transition-state theory on HSE06-D3(BJ)//r2SCAN+rVV10 predicts that MoCl5 adsorbed on aminated monoclinic HfO2(001), with 3.8 bridging NH2 and 3.8 bridging OH per nm² (1.06 nm² cell, gas at 10 Pa) (remark: not checked against measurements; the adsorbed molecule has a nearly broken bond; the slab has a lower form) has a log10 of the fractional coverage of physisorbed or chemisorbed intact molecules in equilibrium with the gas at 250 °C, not counting reactions of 0.0.

rev-vdW-DF2//r2SCAN+rVV10 gives bis(ethylcyclopentadienyl)ruthenium adsorbed on a full inhibitor layer of (dimethylamino)trimethylsilane (bound by SiMe3(NMe2) + H* → SiC3H9* + C2H7N; 2.5 per nm²), less one molecule per cell, on amorphous Si₂N₂O with surface coverages of 1.7 nm⁻² for NH₂, 3.4 nm⁻² for OH and 3.4 nm⁻² for NH (supercell area of 1.18 nm²) (remark: not checked against measurements; one patch of a glass that a learned potential made; the slab has a lower form) an energy of molecular adsorption, with negative values meaning bound of -0.64 eV.

r2SCAN+rVV10 gives the reaction Ru(C5H5)(CO)2* + H2 → RuH(C5H5)(CO)2* + H* (with that H on an atom that held the fragment, and then RuC7H6O2 leaves to the gas) on amorphous Ta₂O₅ with 4.7 OH per nm² after RuCpEt(CO)2 chemisorption by O-H* + RuCpEt(CO)2 → O-Ru(C₅H₅)(CO)₂* + C₂H₆ (supercell area of 1.27 nm²) (remark: one patch of a glass that a learned potential made; the slab has a lower form) a r(H–O) for the bond formed, product structure of 0.98 Å and a r(Ru–H) for the bond formed, product structure of 1.61 Å.

transition-state theory on r2SCAN+rVV10 predicts that the reaction AlHMe2 → AlMe2* + H* (AlHMe2 = hydridodimethylaluminium) at a full inhibitor layer of butanethiol (bound by BuSH → C4H9S* + ½ H2; 6.1 per nm²) on bare Cu(111) (1.48 nm² cell, gas at 10 Pa) (remark: not checked against measurements; assumes that the H is carried off; from a constrained structure, not a true saddle; the top may be a constrained point on the way into the layer; with estimated vibrations) has a common logarithm of the net per-site reaction rate in s⁻¹ at 150 °C, competition from other reactions ignored of -22.4, a common logarithm of the net per-site reaction rate in s⁻¹ at 250 °C, competition from other reactions ignored of -18.0 and a common logarithm of the net per-site reaction rate in s⁻¹ at 350 °C, competition from other reactions ignored of -15.1.